Computed values

With rev-vdW-DF2, we obtain for surface decomposition of SiBr2I* to SiBrI* + Br* on the Si termination of tetragonal-phase MoSi2(112) (remark: the saddle has no imaginary mode on a rigid slab) a d_TS(Br-Si), breaking bond of 2.75 angstrom, a net Bader charge on the adsorbate in the activated complex of -0.56 e and a ZPVE correction to the forward barrier height of -0.02 eV.